Computed values

According to r2SCAN, Cs2Ag2ZrSe4 (C222) (C222 order with 100% unlike pairs) has a mean atomic volume of 32 Å³ per atom.